Calculations on Cr_Ti in tetragonal O3SrTi (charge -1, spin 3/2, about C1 symmetry, nucleus: Ti with 6 O at 1.91 to 2.02 Å, 3.88 Å from the atom with the most spin, mean of 3 alike) with r2SCAN on HSE06 geometries (remark: hardly checked against measurements for such a metal; some of the distortion may be the host's own; its structure isn't quite that of the measured centre; in a test radical the isotropic part was over 25% off the all-electron value) yield a ⁴⁷Ti isotropic hyperfine coupling constant of 0.85 MHz and an A_dip(⁴⁷Ti) (A∥ = A_iso + 2A_dip) of -0.05 MHz.
With HSE06, we obtain for the F_O–Ti_Hf center in ordered Hf0.5Zr0.5O2 in Pc (polar orthorhombic phase, Hf and Zr in alternate (001) planes, charge 0, spin 1/2, on the O site with 2 Hf and 1 Zr at a mean 2.11 Å, about C1 symmetry, nucleus: Ti with 6 O at 2.02 to 2.43 Å and 1 F at 2.15 Å, part of the defect and with the most spin) (remark: transition-metal guests' couplings missed their lab check; much of the isotropic part may be the PAW potential's error; the orbital term is left out, and may be large) a ⁴⁷Ti isotropic hyperfine coupling constant of 46.7 MHz.
With DD-PBE0 on HSE06 geometries, we obtain for the Ti_Mg–Va_Mg center in rock salt MgO (charge -2, spin 1, about C2v symmetry, nucleus: Ti with 6 O at 2.09 to 2.21 Å, part of the defect and with the most spin) (remark: transition-metal guests' couplings missed their lab check; much of the isotropic part may be the PAW potential's error; the orbital term is left out, and may be large) a ⁴⁷Ti isotropic hyperfine coupling constant of 41.2 MHz.
Calculations on the Mg_Ti–Va_O center in rutile O2Ti (charge +1, spin 1/2, about C1 symmetry, nucleus: Ti with 6 O at 1.82 to 2.24 Å, 2.24 Å from the atom with the most spin) with PBEsol on HSE06 geometries (remark: this charge is never the stable one) yield a ⁴⁷Ti isotropic hyperfine coupling constant of 1.46 MHz, an A_dip(⁴⁷Ti) (A∥ = A_iso + 2A_dip) of -0.09 MHz, a ⁴⁷Ti quadrupolar coupling constant of -16.4 MHz and a spin density integrated over the atom's Voronoi cell of -0.014 electrons.
Calculations on F on O's site next to Ti on Hf's site in HfO2 in Pca21 (charge +2, spin 1/2, on the O site with 3 Hf at a mean 2.10 Å, about C1 symmetry, nucleus: Ti with 6 O at 1.88 to 2.10 Å and 1 F at 2.47 Å, part of the defect, 2.1 Å from the atom with the most spin) with DD-PBE0 on HSE06 geometries (remark: transition-metal guests' couplings missed their lab check; much of the isotropic part may be the PAW potential's error; the electron may be partly the host's own; the orbital term is left out, and may be large) yield a ⁴⁷Ti isotropic hyperfine coupling constant of 4.36 MHz.
Calculations on Mg on Al's site next to Ti on Al's site in wurtzite AlN in P63mc (charge +1, spin 1/2, about Cs symmetry, nucleus: Ti with 4 N at 1.88 to 1.93 Å, part of the defect, 4.99 Å from the atom with the most spin) with DD-PBE0 on HSE06 geometries (remark: transition-metal guests' couplings missed their lab check) yield a ⁴⁷Ti isotropic hyperfine coupling constant of -0.76 MHz and an A_dip(⁴⁷Ti) (A∥ = A_iso + 2A_dip) of -0.12 MHz.
With HSE06, we obtain for Ti_Ga in cubic AsGa (charge -1, spin 1, about Td symmetry, nucleus: Ti with 4 As at 2.54 Å, part of the defect and with the most spin) (remark: transition-metal guests' couplings missed their lab check; much of the isotropic part may be the PAW potential's error; the orbital term is left out, and may be large) a ⁴⁷Ti isotropic hyperfine coupling constant of 22.9 MHz.
Calculations on the P_Si–Ti_Si center in beta-N4Si3 (charge 0, spin 1/2, about C1 symmetry, nucleus: Ti with 4 N at 1.91 to 1.98 Å, part of the defect and with the most spin) with r2SCAN on HSE06 geometries (remark: transition-metal guests' couplings missed their lab check; much of the isotropic part may be the PAW potential's error; the orbital term is left out, and may be large; in a test radical the isotropic part was over 25% off the all-electron value) yield a ⁴⁷Ti isotropic hyperfine coupling constant of 15.4 MHz.